Computed values

Formula  Space group  Case  Method  Result
V₂N (vanadium nitride)  P3̄1m  point defect Mg_V  r2SCAN  q_Bader(Mg) 1.64 e; Mg magnetic moment 0 Bohr magnetons; relaxation volume 2.9 Å^3; nearest Mg–N separation 2.05 angstrom
rock-salt MgO  -  Ti_Mg–Li_Mg pair, charge state +1  r2SCAN  average Bader charge of 3 Mg atoms 3.8 Å from the defect center 1.67 e; average Bader charge of 2 Mg atoms 4.0 Å from the defect center 1.67 e; net atomic charge from Bader analysis for one Mg atom 4.3 Å from the center of the defect 1.67 e